Computed values

Mg<sub>3</sub>GaN<sub>3</sub> in Cc, (1 3 -1) surface by r2SCAN => surface energy 1.07 J/m²